Ba2Ru3ZnP4 (P4/nmm) (temperature: 1600) was studied in PET-MAD, by classical dynamics, where its average coefficient of linear thermal expansion between 300 K and 1600 K from MD simulations using a universal machine-learning potential equals 11.5 ppm/K.